Simulation summary

crystal & space group & case & functional & result \\
\hline
MnCoPtSn(110) & No. 216 & slab: large & r²SCAN & adsorption energy of O by r2SCAN 0.13 eV \\
Co6GeSi(112) & No. 123 & slab: large & r²SCAN & adsorption energy of O by r2SCAN -0.26 eV \\
Co8Ge(301) & No. 139 & slab: large & r²SCAN & adsorption energy of O by r2SCAN -0.26 eV \\
AgPtO3(010) & No. 65 & slab: large & r²SCAN & adsorption energy of O by r2SCAN 2.95 eV; adsorption energy of OOH by r2SCAN 3.61 eV; adsorption energy of O less that of OOH by r2SCAN -0.65 eV \\
TiAu(001) & No. 129 & slab: large & r²SCAN & adsorption energy of O by r2SCAN 1.19 eV \\
LiPd3O4(001) & No. 47 & - & r²SCAN & adsorption energy of O by r2SCAN 3.58 eV \\
Ru2IrPt2Au2(001) & No. 62 & - & r²SCAN & adsorption energy of O by r2SCAN -0.43 eV; adsorption energy of F by r2SCAN -0.73 eV; adsorption energy of O less that of F by r2SCAN 0.30 eV \\
antiperovskite Co4N(100) & - & - & r²SCAN & adsorption energy of O by r2SCAN -0.98 eV \\
Pt2FeGa(112) & No. 139 & - & r²SCAN & adsorption energy of O by r2SCAN 0.20 eV \\
MnFe5Al4(150) & No. 47 & - & r²SCAN & adsorption energy of O by r2SCAN -1.31 eV; adsorption energy of N by r2SCAN -1.73 eV; adsorption energy of N less that of O by r2SCAN -0.43 eV \\
Co4IrPt4(001) & No. 63 & slab: large & r²SCAN & adsorption energy of O by r2SCAN 1.26 eV \\
TiCuAg2(001) & No. 129 & - & r²SCAN & adsorption energy of O by r2SCAN 1.42 eV \\